Simulation summary

| Crystal | Space group | System | Method | Remark | Result |
|---|---|---|---|---|---|
| the aqueous oxidation of the Si-H bond of Si(SiH3)(CH3)(OH)-H (a cluster model of silicon with carbon) by peracetic acid | - | 3 further explicit waters, etchant at 1 mol/L, an alternative to the lowest path found, one-step oxidation | r²SCAN-D4/SMD//B3LYP-D4 | this method missed its lab check | Gibbs free energy barrier at 25 °C (largest rise from the reactants or any preceding minimum) 59.5 kJ/mol |
| wurtzite-type AlN with magnesium substituted on 8.33% and silicon on 8.33% of the cation sites | - | 0 GPa, one Al40Mg4Si4N48 quasirandom supercell, spatially uniform +P to −P switching through P6_3/mmc | HSE06 on r²SCAN+rVV10 geometries | - | calculated Eg (at the transition state) 4.3 eV |
| clean Ir(111) surface | - | C atom (in C10H8Ru; bonded to 2 C and Ru, and to Ir of the surface; one of 2 alike) of reacted RuCp2 (split into C10H8Ru (on Ir) and 2 × H (on Ir)), adsorbed at an areal density of 0.98/nm² | r²SCAN+rVV10 | other products may be lower | d(C–C) 1.45 angstrom; bond length d(C-Ru) 2.27 angstrom; distance from adsorbate C to the bonded surface Ir atom 1.98 angstrom; height z (z = 0 at the top heavy atom of the adsorbate-free surface) 2.0 angstrom |
| H at an interstitial site in amorphous Ga-Zn oxide (Ga:Zn = 5:1 at. ratio) | - | sample-averaged | HSE06 + transition-state theory with r²SCAN prefactors | a learned potential made the glass; the activation energy is too high, to judge by measurements | Ea of defect diffusion in charge state +1, 100–400 °C 1.34 eV |
| amorphous mixed oxide of indium, gallium and zinc in the atomic proportions 1:2:1 | - | O atom (bonded to 3 Ga; 2.72 Å from the defect) at interstitial H (charge -1; as a hydroxyl; nearest metals Ga at 2.3 Å, Zn at 2.3 Å, In at 2.6 Å, Ga at 2.8 Å and Ga at 3.0 Å) | HSE06 on r²SCAN geometries | such values missed their lab check; a learned potential made the glass; it may ionize in a larger cell; metals trap two of the electrons, and in HSE06 such forms are almost never as stable as charge +1 | ¹⁷O quadrupole coupling C_Q (eQV_zz/h) 6.13 MHz |
| amorphous mixed oxide of indium, gallium and zinc in the atomic proportions 1:3:6 | - | O atom (bonded to 1 Ga and 2 Zn; 3.69 Å from the defect) at interstitial H (charge -1; as a hydroxyl; nearest metals Zn at 2.4 Å, Zn at 2.4 Å, Zn at 2.6 Å, Zn at 2.7 Å and In at 2.7 Å) | HSE06 on r²SCAN geometries | such values missed their lab check; a learned potential made the glass; it may ionize in a larger cell; metals trap two of the electrons, and in HSE06 such forms are almost never as stable as charge +1 | ¹⁷O quadrupole coupling C_Q (eQV_zz/h) 3.57 MHz |
| amorphous InZnO_x (In/Zn = 1/3) | - | O atom (bonded to 1 In and 3 Zn at 1.91 to 2.16 Å) (the 2nd highest in coupling of 3 such), pristine structure from quench run 4 | HSE06 on r²SCAN geometries | such values missed their lab check; a learned potential made the glass | ¹⁷O quadrupole coupling C_Q (eQV_zz/h) 1.45 MHz |
| aqueous Ge-Te scission with HF as the etching species (GeH2(OH)-TeGeH3 cluster for GeTe) | - | associative attack at 1 molar etchant, with 3 more water molecules included explicitly | ωB97M-V/SMD//B3LYP-D4 | this method missed its lab check | Gibbs free energy of the reactant complex relative to the separated reactants at 25 °C 20.0 kJ/mol; Gibbs free energy of the first transition state (Ge-F bond formation and 2 H transfers) relative to the separated reactants at 25 °C 58.4 kJ/mol; free energy ΔG of the reaction intermediate referenced to infinitely separated reactants (adduct, 25 °C) 53.3 kJ/mol; Gibbs energy of the Ge–Te cleavage transition state (TS2) at 25 °C measured from the reactants at infinite separation 63.6 kJ/mol; relative free energy of the product complex (PC) at 25 °C, with the sum of the isolated reactants set to zero 52.2 kJ/mol |
| Hf0.5Zr0.5O2 in the tetragonal P42/nmc structure with Ba replacing 3.12% of the cations, charge-balanced by vacancies on 1.56% of the O sites | - | lattice-matched to the polar phase's (001) plane under +1% biaxial strain, own minimum-energy orientation, cation disorder from a single Zr16Hf15BaO63 SQS | r²SCAN+rVV10 | the tetragonal cell is distorted, and is tetragonal only on average | average transverse effective charge Z*T of Ba 2.80 e; average transverse effective charge Z*T of Hf 5.24 e; average transverse effective charge Z*T of Zr 5.34 e; average transverse effective charge Z*T of O -2.65 e |
| aqueous reaction with reactants Br2 and SiF2(SiH3)2 and products SiF2Br(SiH3) and SiH3Br | - | pure water as a continuum only, non-dissociated solutes at 1 mol/L | ωB97M-V/C-PCM//B3LYP-D4 | checked against only a few measurements | reaction free energy at 25 °C -296.0 kJ/mol |
| InN | P63mc | extrinsic SF on (0001) | PBEsol on r²SCAN geometries | not checked against measurements | fault energy per unit area 103 mJ/m² |
| fluorinated α-Al2O3 (0001) surface with an F coverage of 15.3 nm⁻² | - | reaction Al* + 3 F* + HCOOH(g) → Al vacancy + AlF2(HCOO)(g) + HF(g) at a top Al atom (originally bonded to 3 O and 3 F), simulation cell with a 1.37 nm² cross-section parallel to the surface | ωB97M-V//r²SCAN+rVV10 | r2SCAN+rVV10 missed its lab check on which materials etch | energy of the overall reaction per atom removed 4.33 eV |
| amorphous GaZnO_x (Ga/Zn = 1/5) | - | Zn atom (bonded to 3 O and 1 H; to 3 O without the defect; 1.95 Å from the defect) at interstitial H (charge -1; as H on metal; nearest metals Zn at 1.6 Å, Zn at 1.8 Å, Zn at 1.9 Å, Zn at 3.3 Å and Zn at 3.4 Å) | LAK on r²SCAN geometries | such values missed their lab check; a learned potential made the glass; usually not the lowest form at this charge | nuclear quadrupole coupling constant C_Q of ⁶⁷Zn 38.7 MHz |
| layered hexagonal phase of AlN containing magnesium at 8.33% and hafnium at 8.33% of the cation sites, constrained to stay flat | - | zero external stress, random alloy modelled by one Al40Mg4Hf4N48 SQS | r²SCAN+rVV10 | - | volume per cation site 20.48 Å3; unit-cell c/a ratio 1.262 |
| SiMe3(OMe) adsorbed on α-cristobalite SiO2(101) with 4.9 single silanols per nm² | - | associative (non-dissociative) adsorption at 0.61 nm⁻² | r²SCAN+rVV10 | - | Bader charge on the adsorbate (net, positive for electron loss) 0.05 e; change in vacuum level on adsorption -0.40 eV |
| B at the Σ13(510)[001] symmetric tilt GB in bcc Mo | - | at interstitial sites, 3.95 atoms nm⁻² of solute | LAK + Landauer transport | the same calculation in r2SCAN missed its lab check on pure metals' clean boundaries; may not be converged | impurity-induced excess boundary resistance (resistance × area) 0.092 fΩ m²; ASR (area-specific resistance) 0.717 fΩ m²; average reflection probability R 46.1 %; specific Landauer conductance (per unit area) 0.6435 ×10¹⁵ S/m² |
| CoSi | P213 | N atoms dispersed at random in the lattice interstices, defect-to-lattice-site ratio 12.0:100 | PBEsol | not fully relaxed | RMS atomic displacement from lattice sites 0.27 angstrom; largest principal strain against the perfect crystal at equal volume (in any cell, uncertain by up to 2 points) 1.8 %; average number of silicon atoms coordinating an interstitial 2.1; average number of cobalt atoms coordinating an interstitial 2.4 |
| gaseous trimethylbismuth (BiMe3) | - | Bi atom (bonded to 3 C), in the isolated-molecule limit | r²SCAN ΔSCF on r²SCAN+rVV10 geometries | its lab check passed, but lacked some of these elements; its calibration, in a metal, may not carry over | Bi 4f7/2 CEBE (vs. vacuum, calibrated to one measured line) 163.40 eV |
| monoclinic ZrO2 | P21/c | Te on O's site, on the O site with 3 Zr neighbours at a mean 2.09 Å, net spin 1 μB at charge +1 and 0 μB at charge 0 | HSE06 | it has rearranged away from the named sites; one charge is never the lowest (negative U); such energies were too low in their lab check | vertical emission energy for radiative capture of an electron by the defect in charge state +1 1.53 eV; E_abs for electron photoemission to the conduction band from q = 0 (vertical) 3.59 eV |
| InGaZnO4 (amorphous, low density, 5.53 g/cm³) | - | O atom (bonded to 3 In and 1 Ga; 3.99 Å from the defect) at interstitial H (charge +1; as a hydroxyl; nearest metals Ga at 2.3 Å, Ga at 2.3 Å, Zn at 2.5 Å, In at 2.9 Å and In at 3.0 Å) | r2SCAN | such values missed their lab check; a learned potential made the glass; includes a lasting rearrangement of the glass | ¹⁷O quadrupole coupling C_Q (eQV_zz/h) -2.13 MHz; ηQ 0.19 |
| Cl-transfer step from adsorbed SiCl3 to the Rh(111) surface, SiCl3* → SiCl2* + Cl* | - | - | harmonic transition-state theory on r²SCAN+rVV10//rev-vdW-DF2 | the same calculation in rev-vdW-DF2 missed its lab check on barriers; the slab's lower magnetic state isn't used | lg(k_fwd/s⁻¹) at 200 °C 11.6; lg(k_fwd/s⁻¹) at 300 °C 11.7; lg(k_fwd/s⁻¹) at 400 °C 11.8; log10 kb (s⁻¹ per site, unit coverages) at 300 °C 4.6 |
| gaseous CaH2 | - | name: calcium dihydride | B2GP-PLYP-D3(BJ)//ωB97X-D3(BJ) | not checked against measurements | vertical ionisation energy (VIE) 7.93 eV; first adiabatic ionization energy (cation relaxes to a rearranged structure) 5.64 eV; EA_v 0.10 eV; adiabatic electron affinity Eea 0.57 eV; vertical detachment energy (VDE) of the anion 0.74 eV |
| amorphous mixed oxide of indium, gallium and zinc in the atomic proportions 1:4:1 | - | Zn atom (neighbours O at 1.92, 1.96, 2.03 and 2.28 Å; nearest metal Ga at 2.90 Å), pristine structure from quench run 1 | r2SCAN | not checked against measurements; a learned potential made the glass | initial-state zinc 1s core-electron binding energy minus its mean value in the film without defects 0.47 eV |
| a free-standing (001) film of 6 cation layers cut from polar orthorhombic (Pca21) HfO2 | - | polar axis c, 1×2 cell, with 2 × (OH⁻ added on the positive face and H⁺ added on the negative face), doped with 2 Nd for Hf and 1 O vacancy per 52 Å² cell, dopants in the outermost cation layer at the polarization's positive face | PBEsol on r²SCAN+rVV10 geometries | not checked against measurements | solution energy (taking up hexagonal Nd2O3 and giving off monoclinic HfO2) -0.601 eV per Nd |
| Nb(CH3)2Cl adsorbed on Si-terminated NbSi2(10-12) | - | - | r²SCAN+rVV10//rev-vdW-DF2 | the same calculation in rev-vdW-DF2 missed its lab check; the surface itself rearranges | formation energy referenced to solid Nb and gas-phase CH4, HCl and H2 -1.16 eV |
| inward migration of oxygen at the aluminum-terminated θ-CuAl2(001) surface | - | O at 1.4 at./nm², from its strongest binding site on the surface to its strongest within 2.15 Å below it | BEEF-vdW on rescaled rev-vdW-DF2 geometries | not checked against measurements | overall activation energy (no ZPE) 1.75 eV |
| Zr-doped wurtzite Al0.75Sc0.25N with Zr on 6.25% of cation sites and charge-compensating vacancies on 2.08% of cation sites | - | (0001) film, 0% biaxial strain, one Al32Sc12Zr3N48 SQS, single-domain | r²SCAN+rVV10 | - | clamped-ion piezoelectric stress constant e33 -0.43 C/m²; e33 (internal-strain contribution) 3.12 C/m²; clamped-ion elastic modulus C33 375 GPa |
| IrAl | Pm-3m | Al lattice sites left vacant at random, concentration 12% on the aluminum sublattice, 6.1 per 100 sites overall | PBEsol | - | Fermi-level DOS per atom 0.24 states/(eV atom) |
| substitutional nitrogen at the O site in the 180° polarization domain wall lying on (010) in Pca2_1 Hf0.5Zr0.5O2 | - | with the tetragonal pattern reversed and the polar layers in register, which is locally Pbca, cations ordered in planes that alternate along c, at +1% biaxial strain across the polar axis, charge -1, defect at (0.25, 0.75, 0.25) of the non-polar parent's cell, 3-fold O site, one defect per 53 Å² of wall, wall moving with oxygen crossing the cation plane | r²SCAN+rVV10 | not checked against measurements | DW migration barrier, defect-free, same wall area 0.780 eV |
| aqueous oxidation of the Si-Si bond of Si(OH)3-SiH2BH3⁻ (a cluster model of boron-doped silicon) by H2O2 | - | 3 more waters included explicitly, 1 mol dm⁻³ etchant, oxidation proceeds stepwise | LC-ωPBE-D3(BJ)/SMD//B3LYP-D4 | this method missed its lab check | Gibbs free energy of the reactant complex relative to the separated reactants at 25 °C 25.0 kJ/mol; Gibbs free energy of the first transition state (Si-O bond formation and 2 H transfers) relative to the separated reactants at 25 °C 98.7 kJ/mol; free energy ΔG of the reaction intermediate referenced to infinitely separated reactants (adduct, 25 °C) 99.8 kJ/mol; relative Gibbs energy of TS2 at 25 °C (forming Si–O, breaking Si–Si and O–O, 2 H transfers, separated reactants = 0) 142.8 kJ/mol; relative free energy of the product complex (PC) at 25 °C, with the sum of the isolated reactants set to zero -522.3 kJ/mol |
| amorphous InGaO_x (In/Ga = 1/2) | - | Ga atom (bonded to 4 O; to 5 O without the defect; 3.25 Å from the defect) at an O vacancy holding one H (charge +1; as H on metal; the missing O was bonded to 2 In and 2 Ga; nearest metals Ga at 1.8 Å, Ga at 2.2 Å, In at 2.3 Å, In at 2.7 Å and Ga at 3.5 Å) | LAK on r²SCAN geometries | such values missed their lab check; a learned potential made the glass; includes a lasting rearrangement of the glass; the sign means little, as η is near 1 | ⁷¹Ga quadrupole coupling C_Q (eQV_zz/h) 14.3 MHz |
| reaction Ta(HCl)N* → TaN* + HCl* on N-terminated ε-TaN(10-11) | - | - | RPBE//rev-vdW-DF2 | freeing the products takes more than this barrier; only an estimate, as no saddle converged; a reactant or product has no intact minimum | forward activation barrier from the adsorbed reactant 0.01 eV |